First-principles data

DFT (r2SCAN) gives the (101) surface of Mg2SeS [Pnma] a surface formation energy of 0.52 J m⁻².

DFT (r2SCAN) predicts that the Sc4O3N2(0 0 1) surface [Cmcm] (remark: may be polar) has a surface formation energy of 1.49 J m⁻².

DFT (r2SCAN) predicts that Ba2AgO(PO4) [Pbcm] has an incompressibility of 54 GPa.

DFT (r2SCAN) gives the L21 Co2MnGe(2 1 0) surface a surface formation energy of 2.20 J m⁻².

DFT (r2SCAN) gives the (001) surface of SrRuSn4 [I4/mcm] a surface formation energy of 0.63 J m⁻².

the study of doping limits (r²SCAN+rVV10, against HSE06's band edges) predicts that SiSe2 [P21/c] has an n-type doping limit below the conduction band minimum of -0.23 eV and a VBM-referenced Fermi energy at the hole-doping limit of -0.57 eV.

DFT (r2SCAN) gives Sc3HfC2 [P3m1] an E_f of -0.66 eV atom⁻¹.

DFT (r2SCAN) predicts that EuCu6HfSb6F42 [R-3] (remark: the magnetic order is undecided) has a net spin moment of 0.12 Bohr magnetons per atom.

r²SCAN+rVV10 predicts that SrCu2SiSe4 [P3121] has an E_f of -0.87 eV atom⁻¹.

DFT (r2SCAN) gives NaLi4Mg4Zn5BeAl5Te20 [I-4] a modulus of rigidity (G) of 17 GPa and an E of 44 GPa.

DFT (r2SCAN) predicts that the (001) surface of BaMgSi [P4/nmm] has a surface formation energy of 0.29 J m⁻².

DFT (r2SCAN) predicts that Nb4Ni3Ge7 [F222] has an incompressibility of 158 GPa.